Simulation summary

reaction TaF5* + SiI3* → TaF4* + SiFI3* on the Si-terminated TaSi2(10-12) surface | harmonic transition-state theory on RPBE//rev-vdW-DF2 (remark: further bonds break past the saddle) | log10 of the forward reaction rate per site in s⁻¹ at unit coverages and 200 °C: 3.0 | log10 of the forward reaction rate per site in s⁻¹ at unit coverages and 300 °C: 4.6 | log10 of the forward reaction rate per site in s⁻¹ at unit coverages and 400 °C: 5.8 | log10 of the reverse rate constant in s⁻¹ at 300 °C, per site at unit coverages: 8.4
elementary step CCHCHCHCC* + O* → CCCHCHCC* + OH* on Mo(111) | harmonic transition-state theory on RPBE//rev-vdW-DF2 | log10 of the forward reaction rate per site in s⁻¹ at unit coverages and 200 °C: 0.3 | log10 of the forward reaction rate per site in s⁻¹ at unit coverages and 300 °C: 2.6 | log10 of the forward reaction rate per site in s⁻¹ at unit coverages and 400 °C: 4.2 | log10 of the reverse rate constant in s⁻¹ at 300 °C, per site at unit coverages: 1.5
reaction WCp2* → W(cyclo[CCHCHCHCH])(Cp)* + H* on W(110) | harmonic transition-state theory on r2SCAN+rVV10//rev-vdW-DF2 (remark: the same calculation in rev-vdW-DF2 missed its lab check on barriers) | log10 of the rate constant of the forward reaction in s⁻¹ at 200 °C: 10.6 | log10 of the rate constant of the forward reaction in s⁻¹ at 300 °C: 11.0 | log10 of the rate constant of the forward reaction in s⁻¹ at 400 °C: 11.3 | log10 of the reverse rate constant in s⁻¹ at 300 °C, per site at unit coverages: 3.3
SiH3N(C(CH3)(NCH3))(CH3)* → SiH2N(C(CH3)(NCH3))(CH3)* + H* on the Ni-terminated δ-Ni2Si(100) surface (b < a < c) | harmonic transition-state theory on r2SCAN+rVV10//rev-vdW-DF2 (remark: the same calculation in rev-vdW-DF2 missed its lab check on barriers; it probably has a faster way to split) | log10 of the rate constant of the forward reaction in s⁻¹ at 200 °C: 13.0 | log10 of the rate constant of the forward reaction in s⁻¹ at 300 °C: 13.1 | log10 of the rate constant of the forward reaction in s⁻¹ at 400 °C: 13.1 | log10 of the reverse rate constant in s⁻¹ at 300 °C, per site at unit coverages: 9.4 | log10 of the reaction probability per incident gas molecule at 300 °C: 0.0
the reaction C2H6* → 2 CH3* on Al-terminated Al3Ti(110) | harmonic transition-state theory on r2SCAN+rVV10//rev-vdW-DF2 (remark: the same calculation in rev-vdW-DF2 missed its lab check on barriers) | log10 of the rate constant of the forward reaction in s⁻¹ at 200 °C: -17.0 | log10 of the rate constant of the forward reaction in s⁻¹ at 300 °C: -12.0 | log10 of the rate constant of the forward reaction in s⁻¹ at 400 °C: -8.4 | log10 of the reverse rate constant in s⁻¹ at 300 °C, per site at unit coverages: -8.3 | log10 of the reaction probability per incident gas molecule at 300 °C: -24.1
the reaction cyclo[CH(SiH3)CHCHCHCH]* → cyclo[CH(SiH2)CHCHCHCH]* + H* on Ru/Si-terminated CsCl-type RuSi(110) | harmonic transition-state theory on RPBE//rev-vdW-DF2 (remark: it probably has a faster way to split) | log10 of the rate constant of the forward reaction in s⁻¹ at 200 °C: 10.5 | log10 of the rate constant of the forward reaction in s⁻¹ at 300 °C: 11.0 | log10 of the rate constant of the forward reaction in s⁻¹ at 400 °C: 11.4 | log10 of the reverse rate constant in s⁻¹ at 300 °C, per site at unit coverages: 10.4 | log10 of the reaction probability per incident gas molecule at 300 °C: -2.1
surface reaction CH2C(C)CH_ads → CH2C(C)C_ads + H_ads on single-crystal Ru(10-15) | harmonic transition-state theory on r2SCAN+rVV10//rev-vdW-DF2 (remark: the same calculation in rev-vdW-DF2 missed its lab check on barriers) | log10 of the rate constant of the forward reaction in s⁻¹ at 200 °C: 9.4 | log10 of the rate constant of the forward reaction in s⁻¹ at 300 °C: 10.1 | log10 of the rate constant of the forward reaction in s⁻¹ at 400 °C: 10.6 | log10 of the reverse rate constant in s⁻¹ at 300 °C, per site at unit coverages: 6.9
dissociation of adsorbed SiCl2SiCl3 into adsorbed SiCl3 and SiCl2 on the Si-terminated NbSi2(10-12) surface | harmonic transition-state theory on rev-vdW-DF2 (remark: this method missed its lab check on barriers; the saddle has no imaginary mode on a rigid slab) | log10 of the rate constant of the forward reaction in s⁻¹ at 200 °C: 7.9 | log10 of the rate constant of the forward reaction in s⁻¹ at 300 °C: 8.7 | log10 of the rate constant of the forward reaction in s⁻¹ at 400 °C: 9.2 | log10 of the reverse rate constant in s⁻¹ at 300 °C, per site at unit coverages: 4.9
the reaction CHCHCCHCHCHC* → CCHCHCHC* + C2H2* on Rh(111) | harmonic transition-state theory on rev-vdW-DF2 (remark: this method missed its lab check on barriers) | log10 of the rate constant of the forward reaction in s⁻¹ at 200 °C: 2.4 | log10 of the rate constant of the forward reaction in s⁻¹ at 300 °C: 4.4 | log10 of the rate constant of the forward reaction in s⁻¹ at 400 °C: 5.9 | log10 of the reverse rate constant in s⁻¹ at 300 °C, per site at unit coverages: 3.0
CH3F(ads) → CH3(ads) + F(ads) on Si-terminated tetragonal MoSi2(112) | harmonic transition-state theory on rev-vdW-DF2 (remark: this method missed its lab check on barriers; a structure isn't fully relaxed) | log10 of the rate constant of the forward reaction in s⁻¹ at 200 °C: 7.5 | log10 of the rate constant of the forward reaction in s⁻¹ at 300 °C: 8.3 | log10 of the rate constant of the forward reaction in s⁻¹ at 400 °C: 8.9 | log10 of the reverse rate constant in s⁻¹ at 300 °C, per site at unit coverages: -16.6 | log10 of the reaction probability per incident gas molecule at 300 °C: -4.1
elementary step MoON* → MoN* + O* on β-Mo2N(001) (Mo/N termination) | harmonic transition-state theory on RPBE//rev-vdW-DF2 | log10 of the rate constant of the forward reaction in s⁻¹ at 200 °C: -0.7 | log10 of the rate constant of the forward reaction in s⁻¹ at 300 °C: 1.7 | log10 of the rate constant of the forward reaction in s⁻¹ at 400 °C: 3.4 | log10 of the reverse rate constant in s⁻¹ at 300 °C, per site at unit coverages: 9.7
the reaction BC* → B* + C* on Al/Ni-terminated NiAl(110) | harmonic transition-state theory on rev-vdW-DF2 (remark: this method missed its lab check on barriers; the saddle has no imaginary mode on a rigid slab) | log10 of the rate constant of the forward reaction in s⁻¹ at 200 °C: -0.2 | log10 of the rate constant of the forward reaction in s⁻¹ at 300 °C: 2.1 | log10 of the rate constant of the forward reaction in s⁻¹ at 400 °C: 3.7 | log10 of the reverse rate constant in s⁻¹ at 300 °C, per site at unit coverages: 2.2
CH3C(CH)C(CH2)CH2(a) → CH3C(C)C(CH2)CH2(a) + H(a) on the Al-terminated (100) face of RuAl | harmonic transition-state theory on RPBE//rev-vdW-DF2 | log10 of the rate constant of the forward reaction in s⁻¹ at 200 °C: -4.8 | log10 of the rate constant of the forward reaction in s⁻¹ at 300 °C: -1.8 | log10 of the rate constant of the forward reaction in s⁻¹ at 400 °C: 0.4 | log10 of the reverse rate constant in s⁻¹ at 300 °C, per site at unit coverages: 8.0
elementary step CH3CH(CH3)NC(CH3)N* + O* → CH3C(CH3)NC(CH3)N* + OH* on Cu(111) | harmonic transition-state theory on rev-vdW-DF2 (remark: this method missed its lab check on barriers) | log10 of the forward reaction rate per site in s⁻¹ at unit coverages and 200 °C: 4.5 | log10 of the forward reaction rate per site in s⁻¹ at unit coverages and 300 °C: 5.9 | log10 of the forward reaction rate per site in s⁻¹ at unit coverages and 400 °C: 7.0 | log10 of the reverse rate constant in s⁻¹ at 300 °C, per site at unit coverages: 2.7
reaction IrCp(CO)2* + O* → Ir(CO)2* + cyclo[CH(O)CHCHCHCH]* on Ir(111) | harmonic transition-state theory on rev-vdW-DF2 (remark: this method missed its lab check on barriers; the saddle is only one stage's, and another may be higher; DFT didn't follow the whole path) | log10 of the forward reaction rate per site in s⁻¹ at unit coverages and 200 °C: -2.3 | log10 of the forward reaction rate per site in s⁻¹ at unit coverages and 300 °C: 0.5 | log10 of the forward reaction rate per site in s⁻¹ at unit coverages and 400 °C: 2.4 | log10 of the reverse rate constant in s⁻¹ at 300 °C, per site at unit coverages: 2.2
the reaction cyclo[C(CH2CH3)(SiI2)CHCHCHCH]* → cyclo[C(CH2CH3)(SiI)CHCHCHCH]* + I* on Si-terminated CoSi2(111) | harmonic transition-state theory on rev-vdW-DF2 (remark: this method missed its lab check on barriers; the saddle has no imaginary mode on a rigid slab) | log10 of the rate constant of the forward reaction in s⁻¹ at 200 °C: 12.3 | log10 of the rate constant of the forward reaction in s⁻¹ at 300 °C: 12.3 | log10 of the rate constant of the forward reaction in s⁻¹ at 400 °C: 12.3 | log10 of the reverse rate constant in s⁻¹ at 300 °C, per site at unit coverages: 8.2